Simulation summary

[r2SCAN meta-GGA] Ba2SrMg3 in P4/mmm, tetragonal: wavelength (dip in reflectance) = 690 nm, reflectance (dip in reflectance) = 49 %